Q: What does DFT (r2SCAN) give for LaPd2Al in Pnma?
A: The number of 5d electrons per lanthanum atom in filled states is 2.1, the band center ε_5d − E_F of occupied La states is -2.56 eV, the number of 4f electrons per lanthanum atom in filled states is 0.2, the band center ε_4f − E_F of occupied La states is -2.18 eV, the number of 4d electrons per palladium atom in filled states is 9.3 and the band center ε_4d − E_F of occupied Pd states is -3.36 eV.

Task: estimate the DFT (r2SCAN) result for NaBaAlS3 in Pnma.
Answer: number of 5p electrons per barium atom in filled states 6.0, band center ε_5p − E_VBM of occupied Ba states -12.03 eV, number of 3p electrons per aluminum atom in filled states 1.7, number of 3p electrons per sulfur atom in filled states 5.1 and band center ε_3p − E_VBM of occupied S states -1.76 eV

Q: What does r2SCAN+U give for K2Mn(SeO4)2·2H2O in P-1?
A: The number of 4p electrons per selenium atom in filled states is 1.4, the band center ε_4p − E_VBM of occupied Se states is -6.35 eV, the number of 2p electrons per oxygen atom in filled states is 5.0 and the band center ε_2p − E_VBM of occupied O states is -3.58 eV.

Q: What does DFT (r2SCAN) give for PtCu2Zn6 in P-3m1?
A: The number of 5d electrons per platinum atom in filled states is 9.4, the band center ε_5d − E_F of occupied Pt states is -3.69 eV, the number of 3d electrons per copper atom in filled states is 9.8, the band center ε_3d − E_F of occupied Cu states is -3.32 eV, the number of 3d electrons per zinc atom in filled states is 10 and the band center ε_3d − E_F of occupied Zn states is -7.89 eV.